alpha-AlF$_{3}$ (R$\bar{3}$c, rhombohedral), ruthenium-on-aluminum substitution / r2SCAN with HSE06 band edges (remark: less sure for a partly filled d or f shell; the host's gap may be too narrow) / transition level ε(1+/0) measured from the VBM: 3.97 eV / transition level ε(1+/0) measured down from the CBM: 6.55 eV / transition level ε(0/1−) measured from the VBM: 6.86 eV / transition level ε(0/1−) measured down from the CBM: 3.66 eV